Simulation summary

Formula	Space group	Case	Theory	Formation energy [eV]
Sr6Ni5O15	R32	neutral Sr vacancy, site 9e at 0.66 0 0.5, Sr-rich	r2SCAN+U	7.17
B1 Fe2 O12 P3	P63/m	V(Fe)^{0} defect, Fe-rich	r2SCAN+U	9.84